With HSE06 ΔSCF on r²SCAN+rVV10 geometries, we obtain for a C atom (bonded to O and 2 C, and to Ge of the surface) of intact adsorbed hexafluoroacetylacetone (enol) on unpassivated germanium (100) in the p(2×2) tilted-dimer structure (at a coverage of 0.78/nm²) (remark: its lab check passed, but had no case like this) a C 1s BE (vs. E_vac of the adsorbate-free surface, one-point calibration to experiment) of 290.92 eV.